HSE run on ZrHfO4 [Pc, monoclinic], W–vacancy complex (WHf–VHf), polar orthorhombic phase, Hf and Zr in alternate (001) planes, charge -1, spin 1/2, about C1 symmetry, nucleus: Zr with 7 O at 2.03 to 2.30 Å, 4.17 Å from the atom with the most spin (remark: this charge is never the stable one; the isotropic part is numerically unsure by about 3 MHz; the isotropic part lacks core polarization) finished: isotropic hyperfine parameter a for zirconium-91 = -15.0 MHz
PBEsol on HSE06 geometries run on baddeleyite (ZrO2), W dopant on a Zr site (WZr), charge +1, spin 1/2, about C1 symmetry, nucleus: Zr with 7 O at 2.05 to 2.27 Å, 3.44 Å from the atom with the most spin (remark: hardly checked against measurements for such a metal; the isotropic part is numerically unsure by about 3 MHz; the isotropic part lacks core polarization) finished: isotropic hyperfine parameter a for zirconium-91 = -18.2 MHz